Y$_6$PdAg$_5$ (space group Cmmm); DFT-r2SCAN; stiffness coefficient c$_{11}$ 117 GPa; stiffness coefficient c$_{12}$ 52.8 GPa; stiffness coefficient c$_{13}$ 58.1 GPa; stiffness coefficient c$_{22}$ 117 GPa; stiffness coefficient c$_{23}$ 58.8 GPa; stiffness coefficient c$_{33}$ 110 GPa
CaZnOS (space group P63mc); DFT-r2SCAN; stiffness coefficient c$_{11}$ 139 GPa; stiffness coefficient c$_{12}$ 57.8 GPa; stiffness coefficient c$_{13}$ 51.4 GPa; stiffness coefficient c$_{33}$ 111 GPa; stiffness coefficient c$_{44}$ 36.4 GPa
Cu$_2$ZnInSe$_4$ (space group I$\bar{4}$2m); DFT-r2SCAN; stiffness coefficient c$_{11}$ 82.2 GPa; stiffness coefficient c$_{12}$ 57.5 GPa; stiffness coefficient c$_{13}$ 56.2 GPa; stiffness coefficient c$_{33}$ 82.4 GPa; stiffness coefficient c$_{44}$ 31.4 GPa; stiffness coefficient c$_{66}$ 28.0 GPa
Dy$_2$OsB$_6$ (space group Pbam); DFT-r2SCAN; stiffness coefficient c$_{11}$ 476 GPa; stiffness coefficient c$_{12}$ 62.9 GPa; stiffness coefficient c$_{13}$ 114 GPa; stiffness coefficient c$_{22}$ 505 GPa; stiffness coefficient c$_{23}$ 97.0 GPa; stiffness coefficient c$_{33}$ 448 GPa